First-principles data

According to r2SCAN meta-GGA, a (111) slab of Cu4YSi2 (No. 65) has a surface formation energy of 1.58 J m⁻².
At the r2SCAN meta-GGA level, a (11-1) slab of CuLaTe2 (No. 14) shows a surface formation energy of 0.30 J m⁻².
According to r2SCAN meta-GGA, a (511) slab of InRhSm4 (No. 216) has a surface formation energy of 1.12 J m⁻².
At the r2SCAN meta-GGA level, the (10-13) surface of SrNi2Ge (P63/mmc) (no spin) shows a surface formation energy of 1.19 J m⁻².
At the r2SCAN+rVV10 level, the (100) surface of In3SbS6 (P21/m) shows a surface formation energy of 0.41 J m⁻².
According to r2SCAN meta-GGA, a (110) slab of Ag3Y2 (No. 139) has a surface formation energy of 1.05 J m⁻².
According to r2SCAN+rVV10, a (20-23) slab of Be2Nb (No. 194) has a surface formation energy of 2.96 J m⁻².
According to r2SCAN+rVV10, a (011) slab of V2MgO5 (No. 63) has a surface formation energy of 0.93 J m⁻².
At the r2SCAN meta-GGA level, a (010) slab of CrB-type scandium monosilicide shows a surface formation energy of 1.21 J m⁻².
According to r2SCAN meta-GGA, a (100) slab of Pd12ZrLa3 (No. 229) has a surface formation energy of 1.52 J m⁻².
According to r2SCAN meta-GGA, the (001) surface of RbAgPS3 (P-1) has a surface formation energy of 0.17 J m⁻².
At the r2SCAN+rVV10 level, a (010) slab of InAsS3 (No. 36) shows a surface formation energy of 0.14 J m⁻².